Calculated properties

adsorbate-free Mo (110) facet, S atom (in CH3OS; bonded to O and C, and to 2 Mo of the surface) of reacted MeSO3H (split into CH3OS (on Mo), O (on Mo) and OH (on Mo)), at a coverage of 0.89/nm²; RPBE ΔSCF on r²SCAN+rVV10 geometries (remark: its lab check passed, but had no case like this; other products may be lower); S 2p3/2 binding energy (referenced to the Fermi level, calibrated to one measured line) 164.35 eV
bare (110) face of RuAl, S atom (bonded to O and Cl, and to Al of the surface) of intact adsorbed SOCl2, at a coverage of 1.00/nm²; PBEsol ΔSCF on r²SCAN+rVV10 geometries (remark: its lab check passed, but had no case like this; partly dissociated, with a bond stretched by over 18%; at best metastable, as a reacted form is lower); S 2p3/2 binding energy (referenced to the Fermi level, calibrated to one measured line) 163.01 eV